compound, space group, system, theory, result
ZnIn2Se4, P-42m, "neutral Se vacancy, 28-atom cell, from the pure elements", r2SCAN+D3(BJ)-ATM, formation energy 2.33 eV
CuGa2AsSe2(010) surface, Cmc21, 3.4 Å slab, HSEsol, calculated band gap 2.47 eV
Sr2AsCl(10-10) surface, R-3m, 7.7 Å slab, PBEsol, calculated band gap 0.00 eV
Fe3RhCo2, P4/mmm, -, PBEsol, density of states within about 0.2 eV of the Fermi level 0.869 states/eV per atom; spin polarisation near the Fermi level -62.32 %; shear modulus (Hill average) 89.49 GPa; Young's modulus (Hill average) 236.6 GPa; elastic constant C11 291.6 GPa; elastic constant C12 173.1 GPa